Simulation summary

## ZrGeO4 (I41/a), (001) surface, 5.3 Å film
HSE06@PBE results
valence band maximum below the vacuum level: 8.66 eV

## AlGaIn2N4 (P3m1), (11-20) surface, 8.4 Å film
PBE results
valence band maximum below the vacuum level: 5.31 eV

## CsKSnCl6 (F-43m), (110) surface, 14.9 Å film
PBE results
valence band maximum below the vacuum level: 7.23 eV

## Ga2TeSe (R3m), sheet, 2 layers
r²SCAN+D4 results
remark: doubtful
valence band maximum below the vacuum level: 4.99 eV

## karrooite (magnesium dititanate) (Cmcm), (010) surface, 9.8 Å film
HSE06 results
valence band maximum below the vacuum level: 8.74 eV

## MgCd3O4 (Amm2), (010) surface, 8.6 Å film
r2SCAN results
valence band maximum below the vacuum level: 5.42 eV

## MoWS4, Ga replacing W in a sheet, 25% Ga
HSE06 results
valence band maximum below the vacuum level: 6.13 eV

## Pd3P2S8 (palladium thiophosphate) (P-3m1), sheet, 1 layer
r2SCAN results
valence band maximum below the vacuum level: 6.69 eV

## Pb2ZrTiO6 (lead zirconate titanate 50/50) (Amm2), (010) surface, 16.0 Å film
PBEsol results
valence band maximum below the vacuum level: 5.49 eV

## ZrSiC2 (R3m), (11-20) surface, 9.9 Å film
LDA results
valence band maximum below the vacuum level: 3.90 eV

## half-Heusler CdLiAs (F-43m), (110) surface, 11.2 Å film
PBEsol results
valence band maximum below the vacuum level: 4.26 eV

## RbGeCl3 (P21/m), (100) surface, 5.5 Å film
SCAN results
valence band maximum below the vacuum level: 6.62 eV

## GaIn4As5 (Imm2), (100) surface, 8.6 Å film
r2SCAN results
valence band maximum below the vacuum level: 5.16 eV

## theta-aluminum(III) oxide, (001) surface, 10.9 Å film
LDA results
valence band maximum below the vacuum level: 6.90 eV

## W2S3Te (Pmn21), sheet, 3 layers
PBE+D3(BJ) results
remark: doubtful
valence band maximum below the vacuum level: 5.72 eV

## ZnHgCdS3 (Cm), (010) surface, 6.1 Å film
PBE results
valence band maximum below the vacuum level: 5.84 eV